Simulation summary

CCSD(T)//ωB97X-D3(BJ) gives gaseous SiHFBr2 (name: dibromofluorosilane) a vertical ionization energy of 11.17 eV and an adiabatic ionization energy of 10.69 eV.
r2SCAN-D4//ωB97X-D3(BJ) gives gaseous Si(OH)4 (name: tetrahydroxysilane) (remark: not checked against measurements) a vertical ionization energy of 10.93 eV and an adiabatic ionization energy of 10.52 eV.
r2SCAN-D4//ωB97X-D3(BJ) predicts that gaseous i-C3F7OCH3 (name: heptafluoroisopropyl methyl ether) (remark: this method's mean absolute error is over its lab check's limit) has a vertical ionization energy of 11.22 eV.
ωB97M-V//ωB97X-D3(BJ) predicts that gaseous BEt2Cl (name: chlorodiethylborane) has a vertical ionization energy of 10.31 eV and an adiabatic ionization energy of 9.67 eV.
ωB97M-V//ωB97X-D3(BJ) gives gaseous TaHF4 (name: tetrafluorohydridotantalum) (remark: not checked against measurements) a vertical ionization energy of 12.94 eV, an adiabatic ionization energy (the cation is rearranged) of 10.12 eV, a vertical electron affinity of 0.47 eV, an adiabatic electron affinity of 1.21 eV and an anion vertical detachment energy of 2.23 eV.
B2GP-PLYP-D3(BJ)//ωB97X-D3(BJ) predicts that gaseous SnMe2F2 (name: difluorodimethyltin) (remark: not checked against measurements) has a vertical ionization energy of 10.94 eV, an adiabatic ionization energy of 10.12 eV, an adiabatic electron affinity of 0.55 eV and an anion vertical detachment energy of 2.44 eV.
ωB97M-V//ωB97X-D3(BJ) predicts that gaseous AlMe2(nBu) (name: butyldimethylaluminium) has a vertical ionization energy of 9.05 eV and an adiabatic ionization energy of 8.14 eV.
CCSD(T)//ωB97X-D3(BJ) predicts that gaseous AsH(CF3) (name: hydrido(trifluoromethyl)arsenic) (remark: not checked against measurements) has a vertical ionization energy of 9.85 eV, an adiabatic ionization energy (the cation is rearranged) of 8.81 eV, a vertical electron affinity of 1.83 eV, an adiabatic electron affinity of 1.96 eV and an anion vertical detachment energy of 2.06 eV.